Computed values

With r²SCAN, we obtain for BiMgF6 [R-3] a density of 5.06 g/cm³, an energy above competing phases of 69 meV/atom and a cohesive energy of 3.92 eV/atom.